Simulation summary

Calculations on the (001) surface of CrNi2 in I4/mmm (10.7 Å film) with DFT (LDA) yield a work function of 4.34 eV. With DFT-HSE06, we obtain for the (0001) surface of Au2Zn3 in P-3m1 (10.6 Å film) (remark: doubtful) a work function of 4.31 eV. With HISS, we obtain for the Pt4Pd3(010) surface in #71 (5.9 Å thick) a work function of 5.65 eV. Calculations on the NbVMo3(001) surface in #63 (6.6 Å thick) with r2SCAN+D3(BJ)-ATM yield a work function of 4.67 eV. Calculations on the CrPtNi3(010) surface in #12 (7.2 Å thick) with DFT-PBEsol yield a work function of 5.03 eV. With DFT-PBEsol, we obtain for a (001)-oriented film of WMoIrAg (slab thickness of about 10 Å, indexed in the ordered cell, Mo atoms nearest the surface replaced with Ru) a work function of 4.91 eV. Calculations on the SrNi4P2(001) surface in #136 (5.2 Å thick) with vdW-DF-cx yield a work function of 2.93 eV. With optPBE-vdW, we obtain for the TaRhCoZn(110) surface in #216 (6.4 Å thick) a work function of 4.78 eV. Calculations on a (001)-oriented film of Rh (rhodium) (roughly 9 Å in thickness, outermost Rh sites occupied by Pt) with DFT-r2SCAN yield a work function of 5.62 eV. Calculations on a (110) film of Fe2PtAu (about 8 Å thick, with Cu for the outermost Au) with DFT-r2SCAN yield a work function of 4.65 eV. With r2SCAN+rVV10, we obtain for the LaZrNi2Ge2(11-20) surface in #164 (6.3 Å thick) a work function of 3.96 eV. Calculations on the BaLaBi(100) surface in #139 (9.9 Å thick) with DFT-HSE06 yield a work function of 2.37 eV. Calculations on the CaPdCd(100) surface in #62 (10.8 Å thick) with r2SCAN+D3(BJ)-ATM yield a work function of 3.98 eV. With HSEsol, we obtain for a (001)-oriented film of CrAl2 (roughly 12 Å in thickness, outermost Al sites occupied by Ga) (remark: doubtful) a work function of 4.64 eV. With HISS+SOC, we obtain for a (10-10)-oriented film of CaHgSn (with a thickness of about 8 Å) a work function of 4.26 eV. With vdW-DF3-opt1, we obtain for the Au3Cu3Ga(0001) surface in #176 (4.5 Å thick) a work function of 5.15 eV. With optB86b-vdW, we obtain for the BaPdAgZn(11-20) surface in #160 (11.2 Å thick) a work function of 3.25 eV. With v2-sregTM, we obtain for the Y2AuSi2(100) surface in #127 (13.6 Å thick) a work function of 3.09 eV. With optB88-vdW, we obtain for a (110)-oriented film of NbRh2Al (roughly 8 Å in thickness, outermost Al sites occupied by Sn) a work function of 4.63 eV. Calculations on the (010) surface of CaGa4 in C2/m (6.1 Å film) with r2SCAN+SOC (remark: doubtful) yield a work function of 3.80 eV. Calculations on the (100) surface of La3IrAu in Cmcm (8.3 Å film) with DFT-PBEsol yield a work function of 2.87 eV. With HSE12s, we obtain for the Hf3Ti2In3(10-10) surface in #193 (14.2 Å thick) a work function of 4.58 eV. Calculations on the (001) surface of Ti2Ga in Cmcm (11.3 Å film) with DFT-PBEsol yield a work function of 4.39 eV. Calculations on the (010) surface of Sc4CN in C2/m (4.9 Å film) with r2SCAN+D3(BJ) yield a work function of 3.11 eV. With r2SCAN+D3(BJ), we obtain for an atomically thin sheet of InBi2Te4 in #166 (number of layers: 2) a work function of 4.72 eV. Calculations on a (0001)-oriented film of Au2In3 (roughly 13 Å in thickness, outermost In sites occupied by Sn) with GAM yield a work function of 3.89 eV. Calculations on the ordered Hf0.5Zr2.5Ru2(110) surface in #123 (9.1 Å thick) with TASK yield a work function of 3.75 eV. Calculations on the LuLaO2(11-20) surface in #166 (10.1 Å thick) with SG4 yield a work function of 2.80 eV. With DFT-PBEsol, we obtain for the Sc3PtGa5(10-10) surface in #189 (11.4 Å thick) a work function of 3.78 eV. Calculations on the Mn2Co3Al(010) surface in #65 (5.9 Å thick) with DFT-r2SCAN (remark: doubtful) yield a work function of 4.66 eV. With v2-sregTM, we obtain for a (0001)-oriented film of Ti2W3 (≈9-Å-thick layer, film plane {111} in the underlying cubic frame, outermost Ti exchanged for Ge) a work function of 5.04 eV. With r2SCAN+SOC, we obtain for the V9W(010) surface in #11 (6.3 Å thick) a work function of 4.89 eV.